{"formula": "rhombohedral BGaNSb", "sg": "R3m, No. 160", "case": "Si substituting for B (Si(B)), 1 of 7 replaced", "xc": "rev-vdW-DF2", "a [angstrom]": 3.553, "unit-cell edge length c [angstrom]": 17.57, "average distance from the dopant site to its nearest neighbor [angstrom]": 1.769, "per-atom volume change ΔV/V0 [%]": 4.060}